Simulation summary

TASK run on C interstitial defect in the vicinity of the nitrided SiO2/4H-SiC{0001} polar-face interface, 1.2 Å into the amorphous SiO2 from interface 1, the Si face, (0001), of 4H-SiC against nitrided SiO2, bonded to 1 C + 1 H at charge +2, bonded to 1 C + 1 H + 2 Si at charge -2 (remark: one site in one model; a metastable level in HSE06; the defect moves or rebonds away from this site; the same calculation in HSE06 missed its lab check) finished: trap energy E_T − E_V for the 0/-1 transition, with E_V of 4H-SiC = 2.95 eV, trap energy E_T − E_V for the -1/-2 transition, with E_V of 4H-SiC = 2.64 eV